Simulation summary

## Cu3Au-type VPt3, +3% uniaxial strain along [001]
DFT (LDA) results
average DOS within approximately ±0.2 eV of the Fermi level: 1.089 states/eV per atom
avg. Fermi velocity vF: 2.469 10⁵ m/s
spin polarisation in the vicinity of the Fermi level: 73.46 %
maximum atom-resolved spin moment: 1.279 Bohr magnetons
energy relative to the unstrained structure: 10.35 meV per atom
uniaxial stress (tension positive): 7.917 GPa
experimental value: unstrained VPt3 (phase not stated): ordered moment 1 μB (for V, 1.7 K, atomically ordered)